First-principles data

near-interface N–H complex (N on the Si site) in HfO2/Si(001), 2.1 Å beneath the top (001) surface of Si in contact with HfO2, interface 1; HSE (remark: one site in one model; includes a wider rearrangement of the stack; not checked against measurements); E_bind w.r.t. interstitial H lying 7.9 Å into the Si (mid-gap Fermi energy in Si, positive for exothermic binding) 2.25 eV; Eb (relative to H_i at 7.9 Å depth in Si, EF = EC of Si, positive if bound) 1.75 eV